DFT results

[vdW-DF2] N2H4 on the Ti-ended clean TiN(111) slab, coverage 1.08 × 10¹⁴ cm⁻², molecular state (remark: at best metastable, as a reacted form is lower in r2SCAN+rVV10): shortest bond from adsorbate N to surface Ti = 2.31 Å